Q: What does r²SCAN give for Co6 Ir6 Mo1 Nb3 (space group Imm2)?
A: The E_form is -0.32 eV/atom.